Relaxed structures from a DFT study of atomic Cl adsorbed on Si-terminated PtSi(011) (axes b < a < c) precovered with 10.1 Pt per nm²

They can include metastable forms and reference structures, such as a clean host or a free molecule. Learned potentials proposed many of the starting structures, and made any amorphous part.

A slab (Pt64Si48), relaxed in rev-vdW-DF2 with the first 48 atoms held:
112
Lattice="13.2958 0 0 -5.9615 11.8844 0 0 0 25" pbc="T T F"
Si 6.135 1.099 6
Si 12.101 1.52 6
Si 1.321 4.07 6
Si 7.286 4.491 6
Si -3.494 7.041 6
Si 2.472 7.462 6
Si 4.988 10.012 6
Si -2.342 10.433 6
Pt 3.877 0.831 6.859
Pt 8.06 2.352 6.859
Pt -0.938 3.802 6.859
Pt 3.245 5.323 6.859
Pt 7.544 6.773 6.859
Pt -1.569 8.294 6.859
Pt 2.729 9.744 6.859
Pt 6.912 11.265 6.859
Pt 10.164 0.376 7.21
Pt 1.167 1.826 7.21
Pt 5.35 3.347 7.21
Pt 9.648 4.797 7.21
Pt 0.535 6.318 7.21
Pt 4.834 7.768 7.21
Pt -4.279 9.289 7.21
Pt 0.019 10.739 7.21
Si 7.906 0.108 8.069
Si 10.422 2.658 8.069
Si 3.091 3.079 8.069
Si 5.607 5.629 8.069
Si -1.723 6.051 8.069
Si 0.793 8.601 8.069
Si 6.758 9.022 8.069
Si -4.021 11.572 8.069
Si 4.608 0.151 9.099
Si 7.124 2.701 9.099
Si -0.206 3.122 9.099
Si 2.31 5.672 9.099
Si 8.275 6.093 9.099
Si -2.505 8.643 9.099
Si 3.461 9.065 9.099
Si 5.977 11.615 9.099
Pt 0.567 0.984 9.958
Pt 4.866 2.433 9.958
Pt 9.049 3.955 9.958
Pt 0.051 5.405 9.958
Pt 4.234 6.926 9.958
Pt 8.533 8.376 9.958
Pt -0.58 9.897 9.958
Pt 3.719 11.347 9.958
Pt 6.97 0.475 10.23
Pt 11.155 1.961 10.236
Pt 2.155 3.446 10.23
Pt 6.341 4.932 10.236
Pt -2.659 6.417 10.23
Pt 1.527 7.903 10.236
Pt 5.822 9.388 10.23
Pt -3.288 10.874 10.236
Si 2.913 1.274 11.116
Si -1.902 4.245 11.115
Si 6.58 7.217 11.116
Si 1.766 10.188 11.115
Si 8.874 1.703 11.2
Si 4.059 4.675 11.2
Si -0.755 7.645 11.2
Si 7.726 10.617 11.2
Si -0.434 1.221 12.346
Si 5.519 1.631 12.278
Si 8.047 4.19 12.346
Si 0.708 4.605 12.278
Si 3.233 7.163 12.346
Si 9.187 7.573 12.277
Si -1.581 10.133 12.346
Si 4.375 10.547 12.279
Pt 1.57 2.42 12.784
Pt 10.051 5.39 12.784
Pt 5.237 8.362 12.784
Pt 0.422 11.333 12.784
Pt 10.479 0.934 12.89
Pt 5.663 3.901 12.888
Pt 0.85 6.876 12.89
Pt -3.966 9.843 12.888
Pt 3.585 0.439 13.214
Pt -1.226 3.414 13.213
Pt 7.252 6.381 13.214
Pt 2.441 9.357 13.213
Pt 7.819 2.012 13.313
Pt 3.005 4.984 13.313
Pt -1.81 7.954 13.312
Pt 6.672 10.927 13.313
Pt 8.419 4.495 14.85
Pt -1.21 10.437 14.85
Si 9.36 0.525 14.91
Pt -0.064 1.53 14.851
Si 4.548 3.486 14.908
Si -0.269 6.467 14.91
Pt 3.602 7.472 14.851
Si 8.215 9.428 14.908
Si 2.231 0.819 15.259
Si 10.719 3.795 15.257
Si 5.897 6.762 15.258
Si 1.09 9.736 15.257
Pt 7.059 0.228 15.482
Pt 2.245 3.199 15.481
Pt -2.571 6.171 15.482
Pt 5.912 9.141 15.482
Pt 4.588 1.298 15.59
Pt -0.222 4.278 15.588
Pt 8.255 7.24 15.59
Pt 3.445 10.22 15.588
Pt 9.143 2.354 16.212
Pt 4.312 5.319 16.2
Pt -0.487 8.296 16.212
Pt -5.316 11.261 16.2

A slab (Pt64Si48), relaxed in rev-vdW-DF2 with the first 48 atoms held:
112
Lattice="13.2958 0 0 -5.9615 11.8844 0 0 0 25" pbc="T T F"
Si 6.135 1.099 6
Si 12.101 1.52 6
Si 1.321 4.07 6
Si 7.286 4.491 6
Si -3.494 7.041 6
Si 2.472 7.462 6
Si 4.988 10.012 6
Si -2.342 10.433 6
Pt 3.877 0.831 6.859
Pt 8.06 2.352 6.859
Pt -0.938 3.802 6.859
Pt 3.245 5.323 6.859
Pt 7.544 6.773 6.859
Pt -1.569 8.294 6.859
Pt 2.729 9.744 6.859
Pt 6.912 11.265 6.859
Pt 10.164 0.376 7.21
Pt 1.167 1.826 7.21
Pt 5.35 3.347 7.21
Pt 9.648 4.797 7.21
Pt 0.535 6.318 7.21
Pt 4.834 7.768 7.21
Pt -4.279 9.289 7.21
Pt 0.019 10.739 7.21
Si 7.906 0.108 8.069
Si 10.422 2.658 8.069
Si 3.091 3.079 8.069
Si 5.607 5.629 8.069
Si -1.723 6.051 8.069
Si 0.793 8.601 8.069
Si 6.758 9.022 8.069
Si -4.021 11.572 8.069
Si 4.608 0.151 9.099
Si 7.124 2.701 9.099
Si -0.206 3.122 9.099
Si 2.31 5.672 9.099
Si 8.275 6.093 9.099
Si -2.505 8.643 9.099
Si 3.461 9.065 9.099
Si 5.977 11.615 9.099
Pt 0.567 0.984 9.958
Pt 4.866 2.433 9.958
Pt 9.049 3.955 9.958
Pt 0.051 5.405 9.958
Pt 4.234 6.926 9.958
Pt 8.533 8.376 9.958
Pt -0.58 9.897 9.958
Pt 3.719 11.347 9.958
Pt 2.157 3.443 10.228
Pt -2.653 6.414 10.232
Pt 1.516 7.904 10.231
Pt 5.823 9.392 10.239
Pt 6.984 0.495 10.252
Pt 11.15 1.962 10.268
Pt 6.346 4.933 10.251
Pt -3.288 10.876 10.252
Si 2.91 1.283 11.13
Si -1.9 4.243 11.123
Si 6.563 7.226 11.132
Si 1.765 10.194 11.09
Si 4.084 4.652 11.191
Si -0.746 7.641 11.203
Si 7.715 10.629 11.208
Si 8.903 1.695 11.252
Si 0.815 4.673 12.2
Si -0.437 1.27 12.314
Si 5.498 1.607 12.283
Si 8.046 4.163 12.328
Si 3.292 7.152 12.339
Si 9.171 7.607 12.26
Si -1.604 10.14 12.34
Si 4.413 10.643 12.31
Pt 1.565 2.469 12.789
Pt 10.014 5.399 12.775
Pt 5.257 8.405 12.826
Pt 0.426 11.319 12.777
Pt 5.688 3.868 12.913
Pt 0.864 6.95 12.916
Pt -4.003 9.882 12.912
Pt 10.515 1.054 13.01
Pt 2.514 9.347 13.146
Pt 3.554 0.429 13.224
Pt 7.268 6.361 13.206
Pt -1.147 3.573 13.255
Pt 3.071 4.986 13.306
Pt -1.871 7.963 13.276
Pt 6.66 10.973 13.326
Pt 7.83 2.008 13.383
Si -0.444 5.726 14.558
Pt 0.005 1.451 14.797
Pt -1.206 10.328 14.839
Si 9.233 0.601 14.946
Pt 8.479 4.415 14.87
Pt 3.584 7.493 14.91
Si 8.195 9.381 14.909
Si 4.733 3.369 14.992
Si 5.881 6.77 15.221
Si 1.145 9.671 15.175
Si 2.233 0.695 15.323
Si 10.689 3.951 15.268
Pt -2.587 6.318 15.447
Pt 7.007 0.121 15.456
Pt 2.41 3.102 15.486
Pt 5.901 9.153 15.518
Pt 3.452 10.279 15.544
Pt 4.586 1.173 15.62
Pt 1.657 5.748 15.615
Pt 8.188 7.207 15.639
Pt -0.252 7.89 15.581
Pt -0.354 3.847 15.955
Pt 4.383 5.267 16.193
Pt -5.377 11.184 16.233

A slab (ClPt64Si48), relaxed in rev-vdW-DF2 with the first 48 atoms held:
113
Lattice="13.2958 0 0 -5.9615 11.8844 0 0 0 25" pbc="T T F"
Si 6.135 1.099 6
Si 12.101 1.52 6
Si 1.321 4.07 6
Si 7.286 4.491 6
Si -3.494 7.041 6
Si 2.472 7.462 6
Si 4.988 10.012 6
Si -2.342 10.433 6
Pt 3.877 0.831 6.859
Pt 8.06 2.352 6.859
Pt -0.938 3.802 6.859
Pt 3.245 5.323 6.859
Pt 7.544 6.773 6.859
Pt -1.569 8.294 6.859
Pt 2.729 9.744 6.859
Pt 6.912 11.265 6.859
Pt 10.164 0.376 7.21
Pt 1.167 1.826 7.21
Pt 5.35 3.347 7.21
Pt 9.648 4.797 7.21
Pt 0.535 6.318 7.21
Pt 4.834 7.768 7.21
Pt -4.279 9.289 7.21
Pt 0.019 10.739 7.21
Si 7.906 0.108 8.069
Si 10.422 2.658 8.069
Si 3.091 3.079 8.069
Si 5.607 5.629 8.069
Si -1.723 6.051 8.069
Si 0.793 8.601 8.069
Si 6.758 9.022 8.069
Si -4.021 11.572 8.069
Si 4.608 0.151 9.099
Si 7.124 2.701 9.099
Si -0.206 3.122 9.099
Si 2.31 5.672 9.099
Si 8.275 6.093 9.099
Si -2.505 8.643 9.099
Si 3.461 9.065 9.099
Si 5.977 11.615 9.099
Pt 0.567 0.984 9.958
Pt 4.866 2.433 9.958
Pt 9.049 3.955 9.958
Pt 0.051 5.405 9.958
Pt 4.234 6.926 9.958
Pt 8.533 8.376 9.958
Pt -0.58 9.897 9.958
Pt 3.719 11.347 9.958
Pt 6.981 0.482 10.249
Pt 11.143 1.957 10.241
Pt 2.161 3.457 10.228
Pt 6.346 4.925 10.232
Pt 1.53 7.909 10.239
Pt 5.813 9.389 10.23
Pt -3.284 10.87 10.227
Pt -2.663 6.412 10.272
Si 2.923 1.276 11.096
Si -1.905 4.245 11.101
Si 6.584 7.219 11.088
Si 1.776 10.183 11.138
Si 8.883 1.689 11.248
Si 4.075 4.675 11.196
Si -0.751 7.655 11.196
Si 7.726 10.607 11.18
Si -0.444 1.2 12.325
Si 5.542 1.644 12.316
Si 8.033 4.127 12.327
Si 0.726 4.609 12.258
Si 9.282 7.595 12.262
Si -1.573 10.145 12.339
Si 4.345 10.556 12.301
Si 3.247 7.171 12.368
Pt 1.556 2.409 12.754
Pt 10.007 5.317 12.846
Pt 5.266 8.352 12.792
Pt 0.416 11.318 12.785
Pt 5.666 3.922 12.899
Pt 0.853 6.878 12.873
Pt -3.943 9.895 12.872
Pt 10.446 0.957 12.953
Pt 7.39 6.383 13.133
Pt 3.593 0.467 13.199
Pt -1.171 3.393 13.164
Pt 2.437 9.305 13.241
Pt 3.009 5 13.306
Pt -1.798 7.969 13.313
Pt 6.673 10.926 13.29
Pt 7.832 2.022 13.4
Pt 0.017 1.616 14.904
Si -0.198 6.5 14.923
Si 6.01 7.122 14.942
Pt 3.68 7.347 14.932
Si 8.28 9.637 14.931
Pt -1.283 10.478 14.865
Si 9.199 0.586 15.03
Si 4.471 3.779 14.966
Si 10.753 4.089 15.035
Pt 8.502 4.556 14.999
Si 2.324 0.871 15.268
Si 1.027 9.722 15.288
Pt 6.949 0.217 15.441
Pt 2.225 3.248 15.429
Pt 4.609 1.511 15.499
Pt -0.24 4.327 15.617
Pt -2.54 6.392 15.556
Pt 8.31 7.463 15.583
Pt 3.335 10.157 15.616
Pt 11.345 0.11 15.679
Pt 6.011 9.347 15.656
Pt -0.571 8.316 16.223
Pt 5.174 5.487 16.3
Pt -5.181 11.384 16.355
Cl 7.17 4.192 17.001

A slab (ClPt64Si48), relaxed in rev-vdW-DF2 with the first 48 atoms held:
113
Lattice="13.2958 0 0 -5.9615 11.8844 0 0 0 25" pbc="T T F"
Si 6.135 1.099 6
Si 12.101 1.52 6
Si 1.321 4.07 6
Si 7.286 4.491 6
Si -3.494 7.041 6
Si 2.472 7.462 6
Si 4.988 10.012 6
Si -2.342 10.433 6
Pt 3.877 0.831 6.859
Pt 8.06 2.352 6.859
Pt -0.938 3.802 6.859
Pt 3.245 5.323 6.859
Pt 7.544 6.773 6.859
Pt -1.569 8.294 6.859
Pt 2.729 9.744 6.859
Pt 6.912 11.265 6.859
Pt 10.164 0.376 7.21
Pt 1.167 1.826 7.21
Pt 5.35 3.347 7.21
Pt 9.648 4.797 7.21
Pt 0.535 6.318 7.21
Pt 4.834 7.768 7.21
Pt -4.279 9.289 7.21
Pt 0.019 10.739 7.21
Si 7.906 0.108 8.069
Si 10.422 2.658 8.069
Si 3.091 3.079 8.069
Si 5.607 5.629 8.069
Si -1.723 6.051 8.069
Si 0.793 8.601 8.069
Si 6.758 9.022 8.069
Si -4.021 11.572 8.069
Si 4.608 0.151 9.099
Si 7.124 2.701 9.099
Si -0.206 3.122 9.099
Si 2.31 5.672 9.099
Si 8.275 6.093 9.099
Si -2.505 8.643 9.099
Si 3.461 9.065 9.099
Si 5.977 11.615 9.099
Pt 0.567 0.984 9.958
Pt 4.866 2.433 9.958
Pt 9.049 3.955 9.958
Pt 0.051 5.405 9.958
Pt 4.234 6.926 9.958
Pt 8.533 8.376 9.958
Pt -0.58 9.897 9.958
Pt 3.719 11.347 9.958
Pt 11.16 1.976 10.243
Pt 6.36 4.935 10.244
Pt 5.819 9.396 10.17
Pt -3.274 10.88 10.227
Pt 6.973 0.491 10.273
Pt 2.145 3.442 10.264
Pt -2.662 6.406 10.285
Pt 1.537 7.919 10.264
Si 2.872 1.298 11.137
Si 4.089 4.668 11.134
Si 6.617 7.224 11.102
Si 1.73 10.209 11.135
Si 7.767 10.572 11.107
Si 8.896 1.707 11.204
Si -1.924 4.242 11.197
Si -0.727 7.621 11.192
Si -1.535 10.142 12.228
Si -0.401 1.18 12.279
Si 5.591 1.643 12.326
Si 8.072 4.189 12.299
Si 4.333 10.666 12.285
Si 0.727 4.598 12.358
Si 3.261 7.122 12.394
Si 9.243 7.504 12.382
Pt 5.208 8.412 12.651
Pt -3.876 9.831 12.847
Pt 10.493 1.06 12.908
Pt 1.564 2.363 12.937
Pt 5.694 3.957 12.868
Pt 10.027 5.312 12.94
Pt 0.887 6.931 12.89
Pt 0.404 11.298 12.888
Pt 3.686 0.423 13.132
Pt 6.655 10.83 13.117
Pt 3.04 4.924 13.228
Pt 7.266 6.398 13.201
Pt 2.535 9.389 13.19
Pt 7.861 2.047 13.335
Pt -1.153 3.353 13.255
Pt -1.713 8.052 13.317
Pt 1.279 0.118 14.608
Pt 4.747 6.633 14.625
Pt 5.269 2.042 14.885
Pt 9.084 7.774 14.921
Pt 9.869 3.377 14.987
Pt 0.627 5.072 14.955
Pt 0.338 9.505 14.989
Pt 4.707 9.542 15.125
Si 9.527 1.017 15.161
Si -0.104 7.282 15.159
Si 5.012 4.37 15.261
Pt -2.084 6.106 15.334
Pt 7.342 0.259 15.44
Pt 11.739 0.266 15.385
Si -3.497 9.966 15.397
Si 6.664 7.735 15.459
Si 3.055 1.311 15.558
Pt 0.291 2.362 15.565
Pt 2.823 3.571 15.605
Si 2.533 10.136 15.552
Pt -1.568 11.272 15.646
Pt 7.37 9.888 15.704
Si -1.333 3.932 15.791
Pt 6.975 5.459 15.888
Cl 8.356 3.84 16.901

A slab (ClPt64Si48), relaxed in rev-vdW-DF2 with the first 48 atoms held:
113
Lattice="13.2958 0 0 -5.9615 11.8844 0 0 0 25" pbc="T T F"
Si 6.135 1.099 6
Si 12.101 1.52 6
Si 1.321 4.07 6
Si 7.286 4.491 6
Si -3.494 7.041 6
Si 2.472 7.462 6
Si 4.988 10.012 6
Si -2.342 10.433 6
Pt 3.877 0.831 6.859
Pt 8.06 2.352 6.859
Pt -0.938 3.802 6.859
Pt 3.245 5.323 6.859
Pt 7.544 6.773 6.859
Pt -1.569 8.294 6.859
Pt 2.729 9.744 6.859
Pt 6.912 11.265 6.859
Pt 10.164 0.376 7.21
Pt 1.167 1.826 7.21
Pt 5.35 3.347 7.21
Pt 9.648 4.797 7.21
Pt 0.535 6.318 7.21
Pt 4.834 7.768 7.21
Pt -4.279 9.289 7.21
Pt 0.019 10.739 7.21
Si 7.906 0.108 8.069
Si 10.422 2.658 8.069
Si 3.091 3.079 8.069
Si 5.607 5.629 8.069
Si -1.723 6.051 8.069
Si 0.793 8.601 8.069
Si 6.758 9.022 8.069
Si -4.021 11.572 8.069
Si 4.608 0.151 9.099
Si 7.124 2.701 9.099
Si -0.206 3.122 9.099
Si 2.31 5.672 9.099
Si 8.275 6.093 9.099
Si -2.505 8.643 9.099
Si 3.461 9.065 9.099
Si 5.977 11.615 9.099
Pt 0.567 0.984 9.958
Pt 4.866 2.433 9.958
Pt 9.049 3.955 9.958
Pt 0.051 5.405 9.958
Pt 4.234 6.926 9.958
Pt 8.533 8.376 9.958
Pt -0.58 9.897 9.958
Pt 3.719 11.347 9.958
Pt 6.981 0.493 10.239
Pt 11.144 1.953 10.23
Pt 2.157 3.447 10.236
Pt 6.344 4.936 10.241
Pt -2.665 6.42 10.231
Pt 1.528 7.896 10.23
Pt 5.82 9.382 10.227
Pt -3.288 10.87 10.246
Si 2.914 1.274 11.113
Si -1.903 4.247 11.096
Si 6.581 7.218 11.143
Si 1.756 10.191 11.095
Si 8.894 1.69 11.238
Si 4.071 4.675 11.203
Si -0.746 7.64 11.189
Si 7.735 10.594 11.183
Si -0.417 1.215 12.328
Si 5.524 1.651 12.272
Si 0.774 4.632 12.268
Si 3.229 7.195 12.327
Si 9.145 7.578 12.311
Si -1.606 10.117 12.322
Si 4.334 10.583 12.28
Si 8.087 4.17 12.37
Pt 0.372 11.337 12.747
Pt 1.587 2.409 12.8
Pt 10.097 5.413 12.82
Pt 5.231 8.394 12.787
Pt 10.472 0.976 12.949
Pt 5.691 3.909 12.903
Pt 0.854 6.916 12.9
Pt -3.981 9.854 12.926
Pt 3.606 0.437 13.204
Pt -1.136 3.407 13.16
Pt 7.244 6.352 13.24
Pt 2.39 9.376 13.198
Pt 3.02 5.005 13.307
Pt -1.833 7.939 13.284
Pt 6.673 10.935 13.277
Pt 7.836 1.993 13.378
Pt 8.42 4.381 14.849
Pt 3.555 7.476 14.816
Pt -1.253 10.364 14.817
Si 4.579 3.472 14.916
Si -0.328 6.633 14.926
Si 9.216 0.594 15.021
Pt -0.007 1.675 14.955
Si 10.7 3.977 15.014
Si 8.16 9.531 14.955
Si 2.264 0.918 15.205
Si 5.827 6.739 15.255
Pt 6.973 0.109 15.406
Si 1.035 9.597 15.35
Pt 2.249 3.306 15.507
Pt -0.252 4.421 15.531
Pt -2.697 6.268 15.501
Pt 5.872 9.138 15.49
Pt 11.371 0.015 15.635
Pt 4.596 1.293 15.609
Pt 8.135 7.308 15.599
Pt 3.315 10.157 15.591
Pt 4.206 5.307 16.182
Pt -5.186 11.365 16.296
Pt -0.559 8.345 16.422
Cl -2.473 7.423 17.696

A slab (ClPt64Si48), relaxed in rev-vdW-DF2 with the first 48 atoms held:
113
Lattice="13.2958 0 0 -5.9615 11.8844 0 0 0 25" pbc="T T F"
Si 6.135 1.099 6
Si 12.101 1.52 6
Si 1.321 4.07 6
Si 7.286 4.491 6
Si -3.494 7.041 6
Si 2.472 7.462 6
Si 4.988 10.012 6
Si -2.342 10.433 6
Pt 3.877 0.831 6.859
Pt 8.06 2.352 6.859
Pt -0.938 3.802 6.859
Pt 3.245 5.323 6.859
Pt 7.544 6.773 6.859
Pt -1.569 8.294 6.859
Pt 2.729 9.744 6.859
Pt 6.912 11.265 6.859
Pt 10.164 0.376 7.21
Pt 1.167 1.826 7.21
Pt 5.35 3.347 7.21
Pt 9.648 4.797 7.21
Pt 0.535 6.318 7.21
Pt 4.834 7.768 7.21
Pt -4.279 9.289 7.21
Pt 0.019 10.739 7.21
Si 7.906 0.108 8.069
Si 10.422 2.658 8.069
Si 3.091 3.079 8.069
Si 5.607 5.629 8.069
Si -1.723 6.051 8.069
Si 0.793 8.601 8.069
Si 6.758 9.022 8.069
Si -4.021 11.572 8.069
Si 4.608 0.151 9.099
Si 7.124 2.701 9.099
Si -0.206 3.122 9.099
Si 2.31 5.672 9.099
Si 8.275 6.093 9.099
Si -2.505 8.643 9.099
Si 3.461 9.065 9.099
Si 5.977 11.615 9.099
Pt 0.567 0.984 9.958
Pt 4.866 2.433 9.958
Pt 9.049 3.955 9.958
Pt 0.051 5.405 9.958
Pt 4.234 6.926 9.958
Pt 8.533 8.376 9.958
Pt -0.58 9.897 9.958
Pt 3.719 11.347 9.958
Pt 6.98 0.492 10.236
Pt 11.142 1.951 10.234
Pt 2.157 3.449 10.235
Pt -2.664 6.424 10.228
Pt 1.528 7.901 10.235
Pt 5.824 9.379 10.228
Pt -3.287 10.866 10.245
Pt 6.347 4.947 10.252
Si 2.909 1.277 11.102
Si -1.903 4.248 11.086
Si 1.75 10.192 11.109
Si 8.885 1.696 11.241
Si 4.069 4.683 11.202
Si 6.596 7.22 11.168
Si -0.752 7.647 11.188
Si 7.735 10.593 11.181
Si -0.43 1.209 12.309
Si 5.511 1.668 12.279
Si 0.774 4.623 12.25
Si 3.236 7.199 12.336
Si 9.177 7.588 12.312
Si -1.604 10.131 12.336
Si 4.3 10.571 12.282
Si 8.07 4.174 12.365
Pt 1.573 2.415 12.793
Pt 10.082 5.395 12.789
Pt 5.24 8.401 12.786
Pt 0.368 11.354 12.753
Pt 5.689 3.932 12.904
Pt 0.856 6.894 12.884
Pt -3.973 9.874 12.927
Pt 10.448 0.966 12.951
Pt -1.135 3.395 13.14
Pt 3.586 0.474 13.2
Pt 2.359 9.363 13.218
Pt 3.025 5.008 13.313
Pt 7.287 6.374 13.292
Pt -1.821 7.941 13.287
Pt 6.643 10.935 13.269
Pt 7.817 2 13.382
Pt 8.489 4.364 14.846
Pt 3.606 7.479 14.821
Pt -1.316 10.44 14.831
Pt -0.021 1.612 14.913
Si 4.555 3.506 14.911
Si -0.272 6.509 14.903
Si 8.096 9.561 14.901
Si 9.176 0.561 15.011
Si 10.729 3.851 15.018
Si 2.26 0.874 15.235
Si 5.897 6.758 15.275
Pt 6.94 0.106 15.421
Si 0.935 9.59 15.364
Pt 2.241 3.265 15.498
Pt -2.599 6.144 15.523
Pt 5.861 9.148 15.539
Pt 4.576 1.328 15.614
Pt -0.254 4.329 15.589
Pt 8.234 7.341 15.636
Pt 3.242 10.123 15.628
Pt 5.359 11.877 15.636
Pt 4.293 5.331 16.21
Pt -0.773 8.277 16.246
Pt -5.227 11.339 16.311
Cl -3.26 7.92 17.32

A slab (ClPt64Si48), relaxed in rev-vdW-DF2 with the first 48 atoms held:
113
Lattice="13.2958 0 0 -5.9615 11.8844 0 0 0 25" pbc="T T F"
Si 6.135 1.099 6
Si 12.101 1.52 6
Si 1.321 4.07 6
Si 7.286 4.491 6
Si -3.494 7.041 6
Si 2.472 7.462 6
Si 4.988 10.012 6
Si -2.342 10.433 6
Pt 3.877 0.831 6.859
Pt 8.06 2.352 6.859
Pt -0.938 3.802 6.859
Pt 3.245 5.323 6.859
Pt 7.544 6.773 6.859
Pt -1.569 8.294 6.859
Pt 2.729 9.744 6.859
Pt 6.912 11.265 6.859
Pt 10.164 0.376 7.21
Pt 1.167 1.826 7.21
Pt 5.35 3.347 7.21
Pt 9.648 4.797 7.21
Pt 0.535 6.318 7.21
Pt 4.834 7.768 7.21
Pt -4.279 9.289 7.21
Pt 0.019 10.739 7.21
Si 7.906 0.108 8.069
Si 10.422 2.658 8.069
Si 3.091 3.079 8.069
Si 5.607 5.629 8.069
Si -1.723 6.051 8.069
Si 0.793 8.601 8.069
Si 6.758 9.022 8.069
Si -4.021 11.572 8.069
Si 4.608 0.151 9.099
Si 7.124 2.701 9.099
Si -0.206 3.122 9.099
Si 2.31 5.672 9.099
Si 8.275 6.093 9.099
Si -2.505 8.643 9.099
Si 3.461 9.065 9.099
Si 5.977 11.615 9.099
Pt 0.567 0.984 9.958
Pt 4.866 2.433 9.958
Pt 9.049 3.955 9.958
Pt 0.051 5.405 9.958
Pt 4.234 6.926 9.958
Pt 8.533 8.376 9.958
Pt -0.58 9.897 9.958
Pt 3.719 11.347 9.958
Pt 6.977 0.489 10.235
Pt 11.15 1.965 10.25
Pt 2.162 3.451 10.238
Pt 6.352 4.929 10.242
Pt -2.662 6.423 10.237
Pt 1.52 7.897 10.245
Pt 5.808 9.398 10.218
Pt -3.293 10.856 10.253
Si 2.921 1.268 11.099
Si -1.894 4.249 11.119
Si 6.564 7.247 11.056
Si 1.749 10.19 11.101
Si 8.883 1.695 11.224
Si 4.099 4.642 11.199
Si -0.771 7.656 11.208
Si 7.756 10.568 11.203
Si -0.433 1.222 12.293
Si 5.564 1.666 12.318
Si 8.102 4.166 12.333
Si 0.717 4.593 12.272
Si 3.201 7.129 12.305
Si 4.319 10.554 12.267
Si 9.201 7.579 12.388
Si -1.593 10.141 12.367
Pt 5.175 8.348 12.745
Pt 1.58 2.396 12.784
Pt 10.127 5.365 12.826
Pt 0.42 11.341 12.77
Pt 10.447 0.931 12.933
Pt 5.677 3.918 12.943
Pt 0.836 6.871 12.888
Pt -3.99 9.88 12.999
Pt 7.229 6.316 13.079
Pt 3.642 0.45 13.189
Pt -1.157 3.346 13.194
Pt 2.405 9.345 13.191
Pt 3.01 4.944 13.28
Pt -1.795 7.994 13.334
Pt 6.64 10.964 13.258
Pt 7.873 2.045 13.354
Pt 3.483 7.331 14.746
Pt 0.065 1.473 14.932
Pt 8.389 4.534 14.877
Pt -1.132 10.476 14.883
Si 9.547 0.322 15.049
Si 4.565 3.718 15.047
Si 10.701 4.044 15.047
Si -0.101 6.446 14.986
Pt 8.701 7.733 15.007
Si 7.924 9.937 15.075
Si 2.4 0.941 15.199
Pt 5.975 8.594 15.334
Si 1.135 9.688 15.327
Pt 7.217 0.183 15.395
Pt 4.765 1.441 15.477
Pt 2.27 3.272 15.458
Pt -2.409 6.338 15.527
Si 6.814 6.328 15.507
Pt -0.236 4.253 15.606
Pt 3.478 9.912 15.634
Pt 5.689 11.459 15.825
Pt -0.472 8.299 16.25
Pt 4.785 5.632 16.261
Pt -4.846 11.513 16.633
Cl -4.069 10.407 18.465

A slab (Pt64Si48), relaxed in rev-vdW-DF2 with the first 48 atoms held:
112
Lattice="13.2958 0 0 -5.9615 11.8844 0 0 0 25" pbc="T T F"
Si 6.135 1.099 6
Si 12.101 1.52 6
Si 1.321 4.07 6
Si 7.286 4.491 6
Si -3.494 7.041 6
Si 2.472 7.462 6
Si 4.988 10.012 6
Si -2.342 10.433 6
Pt 3.877 0.831 6.859
Pt 8.06 2.352 6.859
Pt -0.938 3.802 6.859
Pt 3.245 5.323 6.859
Pt 7.544 6.773 6.859
Pt -1.569 8.294 6.859
Pt 2.729 9.744 6.859
Pt 6.912 11.265 6.859
Pt 10.164 0.376 7.21
Pt 1.167 1.826 7.21
Pt 5.35 3.347 7.21
Pt 9.648 4.797 7.21
Pt 0.535 6.318 7.21
Pt 4.834 7.768 7.21
Pt -4.279 9.289 7.21
Pt 0.019 10.739 7.21
Si 7.906 0.108 8.069
Si 10.422 2.658 8.069
Si 3.091 3.079 8.069
Si 5.607 5.629 8.069
Si -1.723 6.051 8.069
Si 0.793 8.601 8.069
Si 6.758 9.022 8.069
Si -4.021 11.572 8.069
Si 4.608 0.151 9.099
Si 7.124 2.701 9.099
Si -0.206 3.122 9.099
Si 2.31 5.672 9.099
Si 8.275 6.093 9.099
Si -2.505 8.643 9.099
Si 3.461 9.065 9.099
Si 5.977 11.615 9.099
Pt 0.567 0.984 9.958
Pt 4.866 2.433 9.958
Pt 9.049 3.955 9.958
Pt 0.051 5.405 9.958
Pt 4.234 6.926 9.958
Pt 8.533 8.376 9.958
Pt -0.58 9.897 9.958
Pt 3.719 11.347 9.958
Pt 6.983 0.492 10.246
Pt 11.145 1.955 10.239
Pt 2.158 3.448 10.237
Pt 6.347 4.936 10.24
Pt -2.66 6.423 10.231
Pt 1.524 7.903 10.237
Pt 5.82 9.384 10.223
Pt -3.286 10.87 10.243
Si 2.915 1.276 11.113
Si -1.894 4.245 11.097
Si 6.582 7.223 11.134
Si 1.753 10.193 11.108
Si 8.888 1.701 11.247
Si 4.07 4.681 11.198
Si -0.761 7.654 11.203
Si 7.732 10.602 11.182
Si -0.424 1.221 12.32
Si 5.533 1.654 12.28
Si 0.772 4.625 12.261
Si 3.23 7.202 12.331
Si 9.161 7.578 12.3
Si -1.606 10.128 12.338
Si 4.336 10.588 12.283
Si 8.07 4.178 12.356
Pt 1.581 2.415 12.801
Pt 10.08 5.386 12.786
Pt 5.232 8.406 12.776
Pt 0.379 11.341 12.768
Pt 5.687 3.917 12.893
Pt 0.852 6.902 12.886
Pt -3.978 9.861 12.913
Pt 10.465 0.98 12.952
Pt 3.603 0.456 13.209
Pt -1.138 3.418 13.172
Pt 7.246 6.365 13.231
Pt 2.397 9.379 13.212
Pt 3.026 5.012 13.304
Pt -1.833 7.948 13.313
Pt 6.68 10.945 13.28
Pt 7.848 2.03 13.398
Pt 3.605 7.479 14.821
Pt 0.006 1.638 14.941
Si 4.58 3.502 14.91
Pt 8.496 4.47 14.871
Si -0.274 6.513 14.901
Pt -1.259 10.423 14.852
Si 9.237 0.582 15.02
Si 8.201 9.534 14.959
Si 10.751 4.045 15.054
Si 2.282 0.901 15.233
Si 5.881 6.731 15.281
Si 1.011 9.672 15.338
Pt 6.988 0.17 15.427
Pt 2.266 3.287 15.501
Pt 5.903 9.132 15.479
Pt 4.601 1.327 15.615
Pt -0.234 4.351 15.615
Pt -2.612 6.342 15.566
Pt 8.211 7.321 15.579
Pt 3.309 10.143 15.62
Pt 5.419 11.876 15.648
Pt 4.25 5.32 16.205
Pt -0.618 8.282 16.258
Pt -5.172 11.35 16.314
